First-principles data

At the r2SCAN level, monoclinic NaCu₃Zr₂O₆ (space group #12) shows a bulk modulus of 110 GPa.